Calculated properties

At the r2SCAN+U level, Cu2BaO2 (space group No. 141) shows a density of 5.99 g/cm³ and an energy above competing phases of -43 meV/atom.
At the DFT-r2SCAN level, AlZn2CuTe4 (space group No. 82) shows a density of 5.43 g/cm³, an energy above competing phases of 1 meV/atom and a cohesive energy of 2.93 eV/atom.
According to DFT-r2SCAN, HfPd5Al2 (space group I4/mmm) has a density of 10.61 g/cm³, an energy above competing phases of 9 meV/atom, a cohesive energy of 5.16 eV/atom and a states at Fermi level of 0.26 per eV per atom.
According to DFT-r2SCAN, Y4ZnS3 (space group I4/mmm) has a density of 4.86 g/cm³, an energy above competing phases of 11 meV/atom, a cohesive energy of 5.15 eV/atom and a states at Fermi level of 0.31 per eV per atom.
According to DFT-r2SCAN, MnSiP5 (space group C2/m) has a density of 3.74 g/cm³, an energy above competing phases of 35 meV/atom and a cohesive energy of 3.81 eV/atom.
According to DFT-r2SCAN, Ir3Pd2CuO6 (space group No. 164) has a density of 10.53 g/cm³, an energy above competing phases of 211 meV/atom, a cohesive energy of 4.73 eV/atom and a states at Fermi level of 0.13 per eV per atom.
Experiment gives GeSeS (β) a density of 3.6 g/cm³ (phase obtained by shock compression). According to DFT-r2SCAN, GeSeS (space group No. 14) has a density of 3.51 g/cm³ and an energy above competing phases of -6 meV/atom.
At the DFT-r2SCAN level, LaAg4Zn4In4 (space group I4/mcm) shows a density of 8.21 g/cm³, a cohesive energy of 2.56 eV/atom and a states at Fermi level of 0.26 per eV per atom.
At the r2SCAN+rVV10 level, HfNH (space group R-3m) shows a density of 10.20 g/cm³, an energy above competing phases of 81 meV/atom and a cohesive energy of 5.90 eV/atom.
At the DFT-r2SCAN level, Sn3CrInZn7ON11 (space group No. 31) shows a density of 6.21 g/cm³, an energy above competing phases of 33 meV/atom and a cohesive energy of 3.62 eV/atom.
According to r2SCAN+U, Ni2Bi2O7 (space group No. 166) has a density of 8.43 g/cm³, an energy above competing phases of 190 meV/atom and a states at Fermi level of 0.45 per eV per atom.
According to DFT-PBEsol, AlBaGe3 (space group No. 107) has a density of 5.61 g/cm³, an energy above competing phases of 25 meV/atom and a states at Fermi level of 0.33 per eV per atom.
At the r2SCAN+U level, Ba6SrNi2O9 (space group I4mm) shows a density of 5.96 g/cm³ and an energy above competing phases of 31 meV/atom.
At the DFT-r2SCAN level, VBe2N3 (space group No. 9) shows a density of 3.57 g/cm³, an energy above competing phases of 35 meV/atom and a cohesive energy of 5.52 eV/atom.
At the DFT-r2SCAN level, Ca2AgAuO4 (space group Cmce) shows a density of 6.80 g/cm³ and a cohesive energy of 4.49 eV/atom.
According to DFT-r2SCAN, SnPtO4 (space group No. 87) has a density of 4.76 g/cm³, an energy above competing phases of 81 meV/atom and a cohesive energy of 4.55 eV/atom.